{"compound": "WAl", "system": "film with its surfaces parallel to the (001) planes, around 12 Å thick, {100} surface in the parent cubic setting", "method": "mTASK", "vacuum work function [eV]": 3.12}
{"compound": "CuAu-ordered Ga2AsSb", "space_group": "P-4m2", "system": "neutral As-on-Ga antisite, 32-atom cell", "method": "r2SCAN", "average outward displacement of the defect's nearest neighbors [Å]": 0.113, "largest host-atom relaxation distance [Å]": 0.242}
{"compound": "1T-PtS₂", "space_group": "No. 164", "system": "ruthenium on the platinum site (RuPt), 1 out of 9", "method": "PBEsol+SOC", "calculated electronic gap between occupied and empty levels [eV]": 0.000}
{"compound": "K₂CdO₂", "space_group": "No. 60", "system": "(010) surface, 9.2 Å thick layer", "method": "HSE06", "surface energy σ [J m⁻²]": 0.57}
{"compound": "Ti₃Pt₂Zn", "space_group": "No. 51", "system": "vanadium on the titanium site (next to 4 Pt, 4 Ti and 4 Zn), 1 out of 12", "method": "r2SCAN", "remark": "doubtful", "total spin moment per cell [Bohr magnetons]": 8.787}
{"compound": "YScMn₂CSi₂", "space_group": "No. 8", "system": "(010) surface, 9.2 Å thick layer", "method": "PET-OMat-S (machine-learned potential)", "surface energy σ [J m⁻²]": 1.94}
{"compound": "TiPd₇", "space_group": "No. 139", "method": "MEAM (force field)", "remark": "without LO-TO splitting", "maximum zone-center phonon frequency (no LO-TO splitting) [1/cm]": 253}
{"compound": "Ca2Au2Zn", "space_group": "P4/mbm", "system": "(100) surface, 7.3 Å film", "method": "PBEsol", "calculated band gap [eV]": 0.00}
{"compound": "Ru₄Ag₂CuNi₅", "space_group": "No. 8", "method": "HSE06", "remark": "doubtful: it includes the strain energy of another functional's geometry", "E_form [eV/atom]": 0.35}
{"compound": "CoIr3", "space_group": "Pm-3m", "method": "PBEsol+SOC", "calculated band gap [eV]": 0.00}
{"compound": "BaAgSn", "space_group": "No. 198", "system": "(001) surface, 7.3 Å thick layer", "method": "HSE06", "remark": "doubtful: this k-mesh is coarse for a metal", "electron affinity (EA) [eV]": 2.19}
{"compound": "ZrPtZnIn", "space_group": "F-43m", "system": "(110) surface, 4.6 Å film", "method": "r2SCAN", "surface energy σ [J m⁻²]": 1.16}